Calculated properties

r2SCAN run on Ba₄Sr₂O₅N (space group P1), intermediate pair (remark: doubtful: it includes the strain energy of another functional's geometry) finished: interaction energy of the pair (negative for attraction) = 0.075 eV